Task: estimate the r2SCAN+rVV10 with HSE06 band edges result for sulfur on the germanium site in triclinic ordered GeSe0.75S0.25 [P-1] (site 2i at 0.24 0.87 0.38, in the growth that favours it most).
Answer: formation energy with the Fermi level at midgap 1.79 eV

Q: What does r2SCAN+rVV10 give for AuBO3 [P21/c]?
A: The calculated monolayer energy gap is 1.59 eV, the calculated smallest direct gap of the isolated layer is 1.69 eV and the calculated Eg (monolayer, with SOC) is 1.59 eV.